DFT-LDA run on NbSTe (P-3m1, No. 164) (remark: doubtful) finished: DOS within ~0.4 eV of E_F = 0.819 states/eV per atom